DFT results

We ran r2SCAN on the 14 O atoms (those within 4 Å of the defect) at an O vacancy holding one H (charge -1; as H on metal; the missing O was bonded to 2 In, 1 Ga and 1 Zn; nearest metals Ga at 2.1 Å, In at 2.1 Å, Zn at 2.4 Å, In at 2.5 Å and In at 3.6 Å) in amorphous In-Ga-Zn oxide (In:Ga:Zn = 3:2:1) (remark: not checked against measurements; a learned potential made the glass; metals trap two of the electrons, and in HSE06 such forms are almost never as stable as charge +1; includes a lasting rearrangement of the glass; without the cell's charged background, about 0.2 eV higher per unit of positive charge) and found that its mean initial-state O 1s binding-energy shift (relative to the same atoms without the defect) is -0.18 eV.
We ran transition-state theory on r2SCAN+rVV10 on the reaction nPrCOOH → C4H7O2* + H* (by O-H scission; nPrCOOH = butanoic acid) on bare Ru(0001) (1.01 nm² cell, gas at 10 Pa) (remark: this method missed its lab check on sticking probabilities; with estimated vibrations) and found that its Arrhenius activation energy of the reaction from the adsorbed state (250 °C) is 0.20 eV, its log10 of the prefactor of the reaction from the adsorbed state in s⁻¹ (250 °C) is 13.0, its log10 of the rate constant of the reaction from the adsorbed state in s⁻¹ (250 °C) is 11.1, its log10 of the reverse rate constant in s⁻¹ (250 °C) is -0.2 and its log10 of the reaction probability per collision (250 °C) is 0.0.